crystal & symmetry & case & method & remark & electron affinity [eV] \\
\hline
NaBiS2 & - & (11-20) slab, t_film ≈ 8 Å, surface ∥ parent {110}_cubic, outermost Bi → Sb & LAK & - & 2.8 \\
HfTiAs2Br2 & Pm & sheet, 2 layers & PBE+D3(BJ) & doubtful & 3.8 \\
monoclinic ordered GeS0.2Se0.2Te0.6(010) & Cm & 4.1 Å slab & PBE & - & 4.0 \\
trigonal CuInTe2(11-20) & P3m1 & 6.6 Å slab & RPBE & - & 4.2 \\